Compound  Case  Theory  Shortest distance from the molecule's H to the surface's Ru [Å]  Height of the precursor's Hf above the undisturbed layer's top heavy atom [Å]  Net Bader charge of the adsorbed molecule [e]
Ru(0001) (clean surface)  (cyclopentadienyl)tris(dimethylamido)hafnium adsorbed on a full inhibitor layer of N,N-dimethylaniline (bound by PhNMe2 → C8H10N* + ½ H2; 1.9 per nm²), less one molecule per cell,, surface cell area 1.57 nm²  r2SCAN+rVV10  2.44  1.5  -0.07